First-principles data

Task: estimate the harmonic transition-state theory on r2SCAN+rVV10//rev-vdW-DF2 result for the decomposition of adsorbed Ir(cyclo[CCHCHCHCH])(CO)$_2$ to adsorbed Ir(CO)$_2$ and adsorbed cyclo[CCHCHCHCH] on the Al/Ir termination of IrAl(110) (remark: the same calculation in rev-vdW-DF2 missed its lab check on barriers; an adsorbate's ring lies on the surface, and has nearly left its metal).
Answer: log10 of the forward rate constant in s⁻¹ (200 °C) 1.3, log10 of the forward rate constant in s⁻¹ (300 °C) 3.4 and log10 of the forward rate constant in s⁻¹ (400 °C) 4.9

Q: What does binary-encounter-Bethe (BEB) theory on G0W0 levels//ωB97X-D3(BJ) give for gaseous RuCp(CO) (name: carbonyl(cyclopentadienyl)ruthenium) (remark: not checked against measurements)?
A: The total electron-impact ionization cross section at 50 eV is 21.5 Å², the total electron-impact ionization cross section at 70 eV is 22.6 Å², the total electron-impact ionization cross section at 100 eV is 22.0 Å², the total electron-impact ionization cross section at 200 eV is 17.6 Å², the total electron-impact ionization cross section at 500 eV is 10.4 Å² and the total electron-impact ionization cross section at 1000 eV is 6.36 Å².